| formula | system | functional | remark | result |
|---|---|---|---|---|
| Mo-site Ni in the (112)[1$\bar{1}$0] symmetric tilt GB of MoSi$_{2}$ (C11b) | solute concentration per unit boundary area: 4.89 nm⁻² | LAK + Landauer transport | the same calculation in r2SCAN missed its lab check on pure metals' clean boundaries; the solute changed the boundary's structure; may not be converged; sensitive to the cell, as the crystal has few channels | increase in resistance-area product over the clean boundary 36.4 fΩ m²; specific resistance 52.8 fΩ m²; average electron reflection coefficient 86.0 %; Landauer conductance per unit area 0.01629 ×10¹⁵ S/m² |
| bcc Mo Σ3 (111)[1$\bar{1}$0] symmetric tilt GB with C at the boundary | interstitial dopant, areal concentration 1.45×10¹⁸ m⁻² | LAK + Landauer transport | the same calculation in r2SCAN missed its lab check on pure metals' clean boundaries; may not be converged | increase in resistance-area product over the clean boundary 0.064 fΩ m²; specific resistance 0.871 fΩ m²; average electron reflection coefficient 50.3 %; Landauer conductance per unit area 0.5775 ×10¹⁵ S/m² |
| hcp Ru (10$\bar{1}$1)[1$\bar{2}$10] symmetrical tilt grain boundary containing Si | replacing Ru, 7.6 solute atoms per nm² | LAK + Landauer transport | the same calculation in r2SCAN missed its lab check on pure metals' clean boundaries; may not be converged | increase in resistance-area product over the clean boundary 0.307 fΩ m²; specific resistance 0.594 fΩ m²; average electron reflection coefficient 49.2 %; Landauer conductance per unit area 0.8270 ×10¹⁵ S/m² |
| C interstitial at the asymmetric Σ75 (3 $\bar{4}$ 0)/(2 $\bar{1}$1 10) GB (θ = 52.2°) in CsCl-structured RuAl | stability rank 65 (of 125 sites, from the most stable down) by ML interatomic potential, 0.75 solute atoms per nm² of area | r2SCAN + Landauer transport | this method missed its lab check on pure metals' clean boundaries | increase in resistance-area product over the clean boundary 0.089 fΩ m²; specific resistance 1.43 fΩ m²; mean reflection coefficient for electrons arriving from the (3 $\bar{4}$ 0) grain 66.0 %; mean reflection coefficient for electrons arriving from the (2 $\bar{1}$1 10) grain 66.1 %; Landauer conductance per unit area 0.4619 ×10¹⁵ S/m² |
| CsCl-type NiAl Σ3 (112)[1$\bar{1}$0] symmetric tilt boundary with W replacing Ni | solute concentration per unit boundary area: 1.24 nm⁻² | r2SCAN + Landauer transport | this method missed its lab check on pure metals' clean boundaries; may not be converged | increase in resistance-area product over the clean boundary 0.328 fΩ m²; specific resistance 0.619 fΩ m²; average electron reflection coefficient 39.3 %; Landauer conductance per unit area 0.6350 ×10¹⁵ S/m² |
| interstitial hydrogen impurity in an asymmetric Σ75 coincidence boundary of fcc copper, (3 $\bar{4}$ 0)/(2 $\bar{1}$1 10), 52.2° | stability rank 1 (of 151 sites, from the most stable down) by ML interatomic potential, 1.04 solute atoms per nm² of area | LAK + Landauer transport | the same calculation in r2SCAN missed its lab check on pure metals' clean boundaries; may depend on the cell's size; may not be converged | increase in resistance-area product over the clean boundary 0.013 fΩ m²; specific resistance 0.215 fΩ m²; average electron reflection coefficient 20.1 %; Landauer conductance per unit area 0.9322 ×10¹⁵ S/m² |
| Co segregated at the fcc Rh Σ5 (210)[001] symmetric tilt GB | replacing Rh, 3.1 solute atoms per nm² | LDA + Landauer transport | the same calculation in r2SCAN missed its lab check on pure metals' clean boundaries; what a magnetic solute adds depends strongly on the functional; may not be converged | increase in resistance-area product over the clean boundary 0.070 fΩ m²; specific resistance 0.387 fΩ m²; average electron reflection coefficient 47.6 %; Landauer conductance per unit area 1.230 ×10¹⁵ S/m² |
| Cu substituting for Al at the asymmetric 31° grain boundary (-5 -3 4)/(-3 2 1) in θ-CuAl2 | lowest arrangement found, 7.25 antisite atoms per nm² | PBEsol + Landauer transport | the same calculation in r2SCAN missed its lab check on pure metals' clean boundaries; includes any change in the boundary's own structure; may depend on the cell's size | increase in resistance-area product over the clean boundary 0.313 fΩ m² |
| B-decorated Σ3(111)/[1$\bar{1}$0] coherent twin GB in fcc-Ir | interstitial dopant, areal concentration 5.21×10¹⁸ m⁻² | LAK + Landauer transport | the same calculation in r2SCAN missed its lab check on pure metals' clean boundaries; the solute hardly binds there; the solute's site lies off the boundary plane; may not be converged | increase in resistance-area product over the clean boundary 0.145 fΩ m²; specific resistance 0.245 fΩ m²; average electron reflection coefficient 31.2 %; Landauer conductance per unit area 1.276 ×10¹⁵ S/m² |
| interstitial B at the Σ9 (221)[1-10] symmetric tilt grain boundary in fluorite CoSi2 | 0.79 solute atoms per nm² | PBEsol + Landauer transport | the same calculation in r2SCAN missed its lab check on pure metals' clean boundaries; may not be converged | increase in resistance-area product over the clean boundary -0.13 fΩ m²; specific resistance 1.76 fΩ m²; average electron reflection coefficient 59.1 %; Landauer conductance per unit area 0.3356 ×10¹⁵ S/m² |
| Cu substituting for Al at the Σ3 (112)[1-10] symmetric tilt grain boundary in L12 Al3Sc | 0.61 solute atoms per nm² | PBEsol + Landauer transport | the same calculation in r2SCAN missed its lab check on pure metals' clean boundaries; the solute hardly binds there; the solute's site lies off the boundary plane; may not be converged | increase in resistance-area product over the clean boundary 0.1 fΩ m²; specific resistance 1.83 fΩ m²; average electron reflection coefficient 50.8 %; Landauer conductance per unit area 0.2775 ×10¹⁵ S/m² |